* orthorhombic Nb5Al(010) slab (Cmmm, No. 65), 6.8 Å slab: HSEsol calculated E_gap 0.00 eV
* NiGe (P4/nmm), (001) surface, 14.4 Å film: HSEsol+SOC calculated E_gap 0.00 eV